[PBE+U] Cl4Gd2Se in #15: net magnetic moment μ = 0.00 μB per atom